Computed values

| Crystal | Symmetry | System | Method | Remark | Result |
|---|---|---|---|---|---|
| the aqueous oxidation of the Si-P bond of Si(OH)3-PH2 (a cluster model of phosphorus-doped silicon) by peracetic acid | - | 3 further explicit waters, etchant at 1 mol/L, multistep oxidation | r²SCAN-D4/SMD//B3LYP-D4 | this method missed its lab check; B3LYP-D4 and ωB97M-V disagree, so the saddle may be misplaced | ΔG‡ at 25 °C (maximum rise in G from the reactants or any prior minimum) 40.0 kJ/mol; log₁₀(k_TST/s⁻¹) per bond (25 °C, [etchant] = 1 M) 5.8 |
| Ti2AlC | #194 | vanadium diffusion by exchange with a vacancy, begun from V on an Al site and an Al vacancy, lowest pair configuration with V relocated to an Ti site | RPBE on r²SCAN geometries | not checked against measurements; an upper bound; activation energies built on it missed their lab check | migration barrier within the (001) plane 1.08 eV; peak energy of the highest impurity–vacancy exchange step, measured from the most strongly bound impurity–vacancy pair 0.90 eV |